Compound  Space group  System  Functional  Remark  Result
rock-salt NbC  Fm-3m  N substituting for C, 1 in 27  r²SCAN  -  N(E) within ~0.4 eV of E_F 0.351 states/eV per atom
tetragonal MgY4Ag5  P4/mmm, #123  -  rMS-RPBEl  -  N(E) within ~0.4 eV of E_F 0.665 states/eV per atom
monoclinic IrPtGe2Si2  C2/m, #12  -  mBEEF  -  N(E) within ~0.4 eV of E_F 0.225 states/eV per atom
tetragonal La2Ir3NiP4  P-4m2, #115  -  PBEsol  -  N(E) within ~0.4 eV of E_F 0.544 states/eV per atom
tetragonal ordered La4Ge2.5Sn0.5  I-4, #82  silicon-on-germanium substitution (site 1 of 2), 1/10 substitution  vdW-DF2  -  N(E) within ~0.4 eV of E_F 0.588 states/eV per atom
rhombohedral Y2Ir3Rh  R-3m, #166  gold-on-rhodium substitution, 1/4 substitution  SG4  -  N(E) within ~0.4 eV of E_F 0.727 states/eV per atom
orthorhombic Ba2Mg3In4Al  C222, #21  -  r²SCAN+rVV10  -  N(E) within ~0.4 eV of E_F 0.418 states/eV per atom
monoclinic Ta4WC2N3  Cm, #8  -  PBEsol  -  N(E) within ~0.4 eV of E_F 0.322 states/eV per atom
CuAl2-type Ta2Ni  I4/mcm, #140  gold-on-nickel substitution, 1/8 substitution  PBEsol  -  N(E) within ~0.4 eV of E_F 0.882 states/eV per atom
orthorhombic PdAg5  Cmmm, #65  -  PBEsol  -  N(E) within ~0.4 eV of E_F 0.277 states/eV per atom
orthorhombic HfNbPt2Ge2  Pmn21, #31  -  HSE06  -  N(E) within ~0.4 eV of E_F 0.346 states/eV per atom
hexagonal CrNi7  P-6m2, #187  -  r²SCAN  -  N(E) within ~0.4 eV of E_F 1.304 states/eV per atom; spin polarization ratio near the Fermi energy -32.24 %; maximum site-projected spin moment 2.662 μ_B
SrAu2P  I-4m2  Se substituting for P, 1 in 9  r²SCAN  -  N(E) within ~0.4 eV of E_F 0.318 states/eV per atom
monoclinic ordered Sr0.25Ca0.75Zn2  Cm, #8  -  r²SCAN  -  N(E) within ~0.4 eV of E_F 0.502 states/eV per atom
La2Cu4ZnSi3  C222  -  PBEsol  -  N(E) within ~0.4 eV of E_F 0.428 states/eV per atom
L12 VPd3  -  indium-on-vanadium substitution, 1/8 substitution  HSE06  -  N(E) within ~0.4 eV of E_F 0.544 states/eV per atom; spin polarization ratio near the Fermi energy 37.14 %; maximum site-projected spin moment 2.147 μ_B
trigonal HfTaSSe3  P3m1, #156  neutral sulfur monovacancy, simulation box of 24 atoms  LDA  -  N(E) within ~0.4 eV of E_F 0.344 states/eV per atom
Ta2NbMo2S10  P1  N substituting for S (site 5 of 10), 1 in 20  HSE06+D3(BJ)  -  N(E) within ~0.4 eV of E_F 0.207 states/eV per atom
orthorhombic ordered Ta0.5Nb0.5Rh3Co3Al  Imm2, #44  -  PBEsol  -  N(E) within ~0.4 eV of E_F 1.165 states/eV per atom; isotropic shear modulus μ (Hill approximation) 100.9 GPa; Hill-averaged Young's modulus 267.1 GPa; highest zone-center phonon frequency of the computed cell 329.8 cm^-1; TaRh3Co3Al–NbRh3Co3Al mixing energy (Amm2 endmembers as reference) 0.035 meV/atom; polycrystalline Poisson's ratio ν (Hill average) 0.324
Ag6InAl  P4/mmm  Cd substituting for Ag (next to 8 Ag, 2 Al and 2 In), 1 in 24  OFR2  -  N(E) within ~0.4 eV of E_F 0.293 states/eV per atom
orthorhombic Ti4NiC2  Cmcm, #63  -  HSE06  -  N(E) within ~0.4 eV of E_F 0.381 states/eV per atom
triclinic Ba8Sr2Ca  P-1, #2  neutral barium monovacancy (next to 7 Ba and 1 Sr), simulation box of 33 atoms  HISS  -  N(E) within ~0.4 eV of E_F 1.310 states/eV per atom
orthorhombic SrGa2Al  Pnma, #62  silicon-on-aluminum substitution, 1/8 substitution  r²SCAN  -  N(E) within ~0.4 eV of E_F 0.259 states/eV per atom
orthorhombic MgSc2In  Cmcm, #63  -  PBEsol  -  N(E) within ~0.4 eV of E_F 0.801 states/eV per atom
orthorhombic PbO2  Pnma, #62  gold-on-lead substitution, 1/8 substitution  PBEsol  -  N(E) within ~0.4 eV of E_F 0.161 states/eV per atom
tetragonal NbPd6Zn  P4/mmm, #123  -  HSE06  -  N(E) within ~0.4 eV of E_F 0.245 states/eV per atom
rhombohedral Ta2Mn3Ge  R-3m, #166  -  HSE06  doubtful: the cell isn't fully relaxed  N(E) within ~0.4 eV of E_F 0.605 states/eV per atom; spin polarization ratio near the Fermi energy 28.26 %; maximum site-projected spin moment 3.542 μ_B
trigonal ordered Hf0.75Zr0.25Sb0.5As0.5  P3m1, #156  neutral interstitial arsenic, simulation box of 32 atoms  r²SCAN+D3(BJ)-ATM+SOC  -  N(E) within ~0.4 eV of E_F 0.367 states/eV per atom
cubic MoPtNi4  F-43m, #216  zinc-on-nickel substitution, 1/16 substitution  HSEsol  -  N(E) within ~0.4 eV of E_F 0.531 states/eV per atom
monoclinic Y5S7  C2/m, #12  -  HSE12  -  N(E) within ~0.4 eV of E_F 0.110 states/eV per atom
tetragonal YbPb  P4/mmm, #123  neutral lead monovacancy, simulation box of 32 atoms  r²SCAN+D3(BJ)  doubtful  N(E) within ~0.4 eV of E_F 0.385 states/eV per atom
tetragonal La2YSb2  P4/mbm, #127  -  HSE06  -  N(E) within ~0.4 eV of E_F 0.701 states/eV per atom